Simulation summary

cubic Al4CuMgO8 (F-43m, No. 216)
functional: MACE-MPA-0 (machine-learned potential)
G_H: 86.12 GPa
isotropic Young's modulus in the Voigt–Reuss–Hill (VRH) scheme: 222.8 GPa
elastic stiffness c11: 251.7 GPa
elastic stiffness c12: 144.3 GPa
elastic stiffness c44: 118.2 GPa
ν_H: 0.294

monoclinic Br4CaCd (P2/m, No. 10), under uniaxial strain of -3% in the [001] direction
functional: HSE06@PBE
calculated energy gap: 4.15 eV

W2CoAg (Pmmm)
functional: DFT (PBEsol)
calculated energy gap: 0.00 eV

monoclinic CoGeNiO4 (C2/m, No. 12)
functional: PBE+U
enthalpy of formation: -1.66 eV/atom

tetragonal CoCsF5Na2 (P4/mbm, No. 127)
functional: PBE+U
highest spin magnetic moment among all atomic sites: 2.730 μB

orthorhombic HfSi8Ti3 (C222, No. 21), (001)-plane biaxial strain: +2%, cell clamped out of plane
functional: DFT (PBEsol)
nearest-neighbor distance averaged over all atoms: 2.579 Å
shortest bond length from Hf to its first coordination sphere: 2.669 Å
distance from hafnium to the furthest atom in its first coordination sphere: 2.898 Å

tetragonal Ba3P2SZn (P4/mmm, No. 123), at p = 0.5 GPa
functional: DFT (PBE)
a: 4.642 Å
unit-cell parameter c: 10.88 Å
density: 4.048 g cm⁻³
nearest-neighbor distance averaged over all atoms: 2.741 Å
shortest bond length from Ba to its first coordination sphere: 3.106 Å
distance from barium to the furthest atom in its first coordination sphere: 3.285 Å

hexagonal C2N3Nb2W3 (P-6m2, No. 187)
functional: WC
density of electronic states g(E) within roughly 0.2 eV on either side of the Fermi level: 0.266 states/eV per atom

trigonal Mo2Re2SSe7 (P3m1, No. 156), at p = 6 GPa
functional: rev-vdW-DF2
cell volume per atom: 18.0 Å^3/atom

purple plague (AuAl2) (Fm-3m), at 12 GPa
functional: MS2
density of electronic states g(E) within roughly 0.2 eV on either side of the Fermi level: 0.283 states/eV per atom
average v_F: 11.23 10⁵ m/s

rhombohedral Mg2O5Zn3 (R3m, No. 160), under uniaxial strain of -1% in the [0001] direction
functional: PBEsol+D3
CBM effective mass: 0.22 m0

SnSiO4 (Pmmm), at 20 GPa
functional: PBE+D3(BJ)
harmonic mean of the directional hole effective masses: 1.643 m0

CsAu (Pm-3m), -2.25% uniaxial strain along [111], other dimensions held
functional: DFT-LDA
harmonic mean of the directional hole effective masses: 0.087 m0
E(ε) − E(0): 2.427 meV per atom
uniaxial normal stress (compression negative): -1.059 GPa

hexagonal CrMoS4 (P-6m2, No. 187), +2.4% biaxial strain parallel to (0001)
functional: DFT-LDA
remark: without LO-TO splitting
highest optical phonon frequency at Γ: 492 cm⁻¹

rhombohedral HfN4Si2 (R3m, No. 160)
functional: HSE06@PBE
calculated energy gap: 3.68 eV

monoclinic MnTe2Zn (C2/m, No. 12)
functional: MACE-MPA-0 (machine-learned potential)
enthalpy of formation: -0.18 eV/atom

cubic hafnium oxide (Fm-3m, No. 225)
functional: GW (G0W0@PBE)
calculated energy gap: 5.10 eV
measured: HfO2 (monoclinic, P21/c): band gap = 6.0 eV (approximate)

orthorhombic HfSi4Zr3 (Pmm2, No. 25)
functional: PET-OMAD-S (machine-learned potential)
remark: without LO-TO splitting
highest optical phonon frequency at Γ: 362 cm⁻¹

Zr6FeTe2 (P-62m), -3% biaxial strain in the (0001) plane
functional: MS2
density of electronic states g(E) within roughly 0.2 eV on either side of the Fermi level: 1.002 states/eV per atom

tetragonal AgIn (P4/mmm, No. 123), -1% biaxial strain parallel to (100)
functional: DFT (PBEsol)
remark: without LO-TO splitting
highest optical phonon frequency at Γ: 127 cm⁻¹

trigonal calcium magnesium nitride (P-3m1, No. 164)
functional: RPBE
remark: without LO-TO splitting
highest optical phonon frequency at Γ: 468 cm⁻¹

cubic ClF6K2Pb (Fm-3m, No. 225)
functional: PET-MAD-S 1.6 (machine-learned potential)
cell volume per atom: 21.2 Å^3/atom

monoclinic CHf2N (Pm, No. 6)
functional: DFT (PBE)
cell volume per atom: 12.2 Å^3/atom

rhombohedral Cd2GaIn3O8 (R-3m, No. 166)
functional: DFT (PBEsol)
softest optical mode frequency at q = 0 (negative if unstable): 84.51 cm⁻¹